Ruthenium hopping between interstitial positions in Ta (No. 229) was studied in optB86b-vdW on r2SCAN geometries (remark: not checked against measurements; a lower path may be missing), where its solution energy at the highest saddle point, relative to bulk Ru equals 3.54 eV.